First-principles data

Q: What does r²SCAN+rVV10 shifted to the HSE06 gap give for C$_{11}$H$_{10}$Br$_{2}$N$_{4}$ (No. 15)?
A: The absorption threshold for vertical transitions at α = 1 μm⁻¹ is 3.84 eV, the computed absorption threshold measured from the band-gap energy is 0.04 eV, the absorption threshold for vertical transitions at α = 10 μm⁻¹ is 3.95 eV, the optical absorption coefficient for vertical transitions at a wavelength of 589 nm is 0.00 per μm and the limiting efficiency of a 0.5-micrometre-thick solar cell based on the direct absorption spectrum is 0.2 %.